* Ca<sub>2</sub>Pd<sub>4</sub>In<sub>3</sub> [Cmce]: r2SCAN ħω_p (r²SCAN) 4.19 eV, electrical resistivity of a square nanowire 8 nm wide at 300 K (r2SCAN) 38.9 μΩ cm, Ziman resistivity ρ<sub>e</sub>-ph at T = 77 K (r²SCAN) 4.70 μΩ cm, Drude relaxation time at 300 K (r2SCAN) 12.2 fs, temperature coefficient of the phonon-limited resistivity at 300 K in r2SCAN 0.346 % per K, maximum-to-minimum directional resistivity ratio from the r²SCAN functional 1.26
* Tb2NiIr [P21/m]: r2SCAN ħω_p (r²SCAN) 3.67 eV, electrical resistivity of a square nanowire 8 nm wide at 300 K (r2SCAN) 39.6 μΩ cm, Ziman resistivity ρ<sub>e</sub>-ph at T = 77 K (r²SCAN) 5.43 μΩ cm, Drude relaxation time at 300 K (r2SCAN) 13.8 fs, temperature coefficient of the phonon-limited resistivity at 300 K in r2SCAN 0.345 % per K, resistivity anisotropy ρ<sub>max</sub>/ρ<sub>min</sub> 1.66
* zirconium sulfocarbide MAX phase: r2SCAN ħω_p (r²SCAN) 3.27 eV, electrical resistivity of a square nanowire 8 nm wide at 300 K (r2SCAN) 37.5 μΩ cm, Ziman resistivity ρ<sub>e</sub>-ph at T = 77 K (r²SCAN) 1.32 μΩ cm, Drude relaxation time at 300 K (r2SCAN) 28.5 fs, temperature coefficient of the phonon-limited resistivity at 300 K in r2SCAN 0.435 % per K, maximum-to-minimum directional resistivity ratio from the r²SCAN functional 2.02
* Mg<sub>2</sub>Ti<sub>5</sub>C<sub>3</sub> [R-3m]: r2SCAN ħω_p (r²SCAN) 3.31 eV, electrical resistivity of a square nanowire 8 nm wide at 300 K (r2SCAN) 22.8 μΩ cm, Ziman resistivity ρ<sub>e</sub>-ph at T = 77 K (r²SCAN) 1.66 μΩ cm, Drude relaxation time at 300 K (r2SCAN) 22.7 fs, temperature coefficient of the phonon-limited resistivity at 300 K in r2SCAN 0.428 % per K, maximum-to-minimum directional resistivity ratio from the r²SCAN functional 6.27
* LaNiZn<sub>11</sub> [C2/m]: r2SCAN ħω_p (r²SCAN) 4.67 eV, electrical resistivity of a square nanowire 8 nm wide at 300 K (r2SCAN) 28.1 μΩ cm, resistivity due to phonon scattering at 77 K, calculated with Ziman's formula 4.66 μΩ cm, Drude relaxation time at 300 K (r2SCAN) 9.1 fs, temperature coefficient of the phonon-limited resistivity at 300 K in r2SCAN 0.350 % per K, maximum-to-minimum directional resistivity ratio from the r²SCAN functional 1.71
* AuPb3 [I-42m]: the bands' velocities (r²SCAN, with PBEsol's spin-orbit correction) ħω_p (r²SCAN) 3.09 eV
* Zr<sub>3</sub>CBi [Cmcm]: the bands' velocities (r²SCAN, with PBEsol's spin-orbit correction) ħω_p (r²SCAN) 2.96 eV
* Hf3GaC2 [P63/mmc]: r2SCAN ħω_p (r²SCAN) 3.90 eV, electrical resistivity of a square nanowire 8 nm wide at 300 K (r2SCAN) 29.2 μΩ cm, resistivity due to phonon scattering at 77 K, calculated with Ziman's formula 3.88 μΩ cm, Drude relaxation time at 300 K (r2SCAN) 15.1 fs, temperature coefficient of the phonon-limited resistivity at 300 K in r2SCAN 0.371 % per K, maximum-to-minimum directional resistivity ratio from the r²SCAN functional 5.42
* ScCuGa<sub>5</sub> [P4/mmm]: r2SCAN ħω_p (r²SCAN) 6.36 eV, electrical resistivity of a square nanowire 8 nm wide at 300 K (r2SCAN) 29.1 μΩ cm, resistivity due to phonon scattering at 77 K, calculated with Ziman's formula 3.25 μΩ cm, Drude relaxation time at 300 K (r2SCAN) 6.8 fs, temperature coefficient of the phonon-limited resistivity at 300 K in r2SCAN 0.353 % per K, maximum-to-minimum directional resistivity ratio from the r²SCAN functional 1.55
* Sm<sub>2</sub>Pd<sub>4</sub>Ga<sub>3</sub> [Cmce]: r2SCAN ħω_p (r²SCAN) 3.09 eV, electrical resistivity of a square nanowire 8 nm wide at 300 K (r2SCAN) 109.6 μΩ cm, Ziman resistivity ρ<sub>e</sub>-ph at T = 77 K (r²SCAN) 19.29 μΩ cm, Drude relaxation time at 300 K (r2SCAN) 5.5 fs, temperature coefficient of the phonon-limited resistivity at 300 K in r2SCAN 0.345 % per K, maximum-to-minimum directional resistivity ratio from the r²SCAN functional 1.13
* Hf<sub>4</sub>ZnN<sub>2</sub> [Cmcm]: r2SCAN ħω_p (r²SCAN) 3.61 eV, electrical resistivity of a square nanowire 8 nm wide at 300 K (r2SCAN) 26.5 μΩ cm, Ziman resistivity ρ<sub>e</sub>-ph at T = 77 K (r²SCAN) 3.97 μΩ cm, Drude scattering time τ at 300 K 13.8 fs, temperature coefficient of the phonon-limited resistivity at 300 K in r2SCAN 0.389 % per K, maximum-to-minimum directional resistivity ratio from the r²SCAN functional 2.15
* HgPb<sub>4</sub> [R-3m]: r2SCAN ħω_p (r²SCAN) 7.89 eV, electrical resistivity of a square nanowire 8 nm wide at 300 K (r2SCAN) 45.8 μΩ cm, resistivity due to phonon scattering at 77 K, calculated with Ziman's formula 9.62 μΩ cm, Drude relaxation time at 300 K (r2SCAN) 2.0 fs, temperature coefficient of the phonon-limited resistivity at 300 K in r2SCAN 0.335 % per K, maximum-to-minimum directional resistivity ratio from the r²SCAN functional 1.02
* Nd<sub>2</sub>Pt<sub>4</sub>Al<sub>3</sub> [Cmce]: r2SCAN ħω_p (r²SCAN) 2.86 eV, electrical resistivity of a square nanowire 8 nm wide at 300 K (r2SCAN) 86.6 μΩ cm, Ziman resistivity ρ<sub>e</sub>-ph at T = 77 K (r²SCAN) 16.14 μΩ cm, Drude relaxation time at 300 K (r2SCAN) 7.4 fs, temperature coefficient of the phonon-limited resistivity at 300 K in r2SCAN 0.351 % per K, resistivity anisotropy ρ<sub>max</sub>/ρ<sub>min</sub> 1.33
* Ti<sub>2</sub>NbSnN [Cmcm]: r2SCAN ħω_p (r²SCAN) 3.45 eV, electrical resistivity of a square nanowire 8 nm wide at 300 K (r2SCAN) 54.5 μΩ cm, Ziman resistivity ρ<sub>e</sub>-ph at T = 77 K (r²SCAN) 6.61 μΩ cm, Drude relaxation time at 300 K (r2SCAN) 8.1 fs, temperature coefficient of the phonon-limited resistivity at 300 K in r2SCAN 0.386 % per K, resistivity anisotropy ρ<sub>max</sub>/ρ<sub>min</sub> 1.50
* K3LiAu8 [R3m]: the bands' velocities (r²SCAN, with PBEsol's spin-orbit correction) ħω_p (r²SCAN) 4.53 eV
* YPt<sub>3</sub>Ge [P4mm]: the bands' velocities (r²SCAN, with PBEsol's spin-orbit correction) ħω_p (r²SCAN) 4.49 eV